InGaO₃(0001) surface [No. 148] (film 9.4 angstroms in thickness) was studied in HSE06@PBE, where its calculated band gap equals 3.48 eV. Experimentally, bulk InGaO3 (β-Ga2O3 type, C2/m) has a band gap of 3.3 eV (approximate).
Sb substituting for S (next to 3 Sn) in MoSn3S8 [R-3m] (1 in 16) was studied in PET-OMAD-S (machine-learned potential), where its substitutional energy equals 0.29 eV.
ordered Mg₀.₅Zn₀.₅F₂(1 0 0) surface [No. 65] (film 13.4 angstroms in thickness) was studied in PBE0@PBE, where its calculated band gap equals 7.41 eV.
A neutral N vacancy (site 3 of 4) in GeSi2N4 [Cc] (28-atom cell, from the pure elements) was studied in RPBE (remark: doubtful: it includes the strain energy of another functional's geometry), where its formation enthalpy equals 4.65 eV.